| Crystal | Space group | System | Method | Curie temperature from the magnetic force theorem [K] | experiment |
|---|---|---|---|---|---|
| Co5H | #87 | transition: Curie | PBE force theorem, Monte Carlo | 1179 | - |
| L12 Ni3Mn | #221 | transition: Curie | PBE force theorem, Monte Carlo | 931 | Curie temperature = 750 K (ordered) |
| FeTi | #65 | transition: Curie | PBE force theorem, Monte Carlo | 362 | - |
| ZnMn2Po4 | #227 | transition: Curie | PBE force theorem, Monte Carlo | 267 | - |
| MnF3 | #15 | transition: Curie | PBE force theorem, Monte Carlo | 84 | - |